Calculated properties

We ran HSE06 on r2SCAN geometries on the O atom (of those within 4 Å) whose 1s level changes most at an O vacancy holding two H (charge 0) in low-density a-InGaZnO4 (ρ = 5.53 g/cm³) (remark: such values missed their lab check; a learned potential made the glass; some sites aren't minima in HSE06; some sites include a lasting rearrangement of the glass) and found that its size of the quadrupole coupling C_Q of ¹⁷O (mean over 8 sites) is 4.24 MHz, its size of the quadrupole coupling C_Q of ¹⁷O (lowest of 8 sites) is 2.36 MHz, its size of the quadrupole coupling C_Q of ¹⁷O (highest of 8 sites) is 5.96 MHz and its scatter (1σ) of the size of the quadrupole coupling C_Q of ¹⁷O (over 8 sites) is 1.32 MHz.